| Formula | Symmetry | System | Method | Mean electron effective mass [m_e] |
|---|---|---|---|---|
| ordered In0.5Ga0.5Se0.5Te0.5 | R3m, rhombohedral | - | PBE+D3 | 0.07 |
| ordered In0.5Ga0.5S | R3m, rhombohedral | 2D sheet, 2L | PBEsol | 0.20 |
| PtS2Se2Zr | Pm, monoclinic | - | r2SCAN+rVV10 | 0.39 |
| ordered CaHf0.25Zr0.75S3 | Pm, monoclinic | - | r2SCAN | 0.54 |